Calculated properties

r2SCAN gives Sr2CaPd7B2 [R-3m, rhombohedral] an elastic stiffness constant C11 of 184 GPa, an elastic stiffness constant C12 of 82.1 GPa, an elastic stiffness constant C13 of 54.4 GPa, an elastic stiffness constant C33 of 176 GPa, an elastic stiffness constant C44 of 32.2 GPa and an elastic stiffness constant C14 of 6.3 GPa.
r2SCAN predicts that Ba3Cu4As4 [C2/m] has an elastic stiffness constant C11 of 87.9 GPa, an elastic stiffness constant C12 of 32.3 GPa, an elastic stiffness constant C13 of 20.7 GPa, an elastic stiffness constant C22 of 141 GPa, an elastic stiffness constant C23 of 26.3 GPa and an elastic stiffness constant C33 of 56.9 GPa.